First-principles data

Task: estimate the r²SCAN result for NiNbSi (space group Pnma).
Answer: shear modulus 105 GPa and Young's modulus E 272 GPa

Q: What does r²SCAN give for RuThSi2 (space group P21/m)?
A: The shear modulus is 78 GPa and the Young's modulus E is 201 GPa.

Task: estimate the GGA-PBEsol result for ErCr4Al8 (space group I4/mmm).
Answer: shear modulus 85 GPa and Young's modulus E 200 GPa

Task: estimate the r2SCAN+rVV10 result for CdAg2SiTeSe3 (space group Cm).
Answer: shear modulus 13 GPa and Young's modulus E 37 GPa

Q: What does r²SCAN give for EuZnGe (space group P63/mmc)?
A: The shear modulus is 44.4 GPa and the Young's modulus E is 105 GPa.

Task: estimate the r²SCAN result for Ca2NCl (space group R-3m).
Answer: shear modulus 44 GPa and Young's modulus E 107 GPa

Task: estimate the r2SCAN+rVV10 result for Cd4Se3S (space group Pmn21).
Answer: shear modulus 14 GPa and Young's modulus E 40 GPa

Task: estimate the DFT-LDA result for InMg3 (space group P63/mmc).
Answer: shear modulus 13 GPa and Young's modulus E 34.7 GPa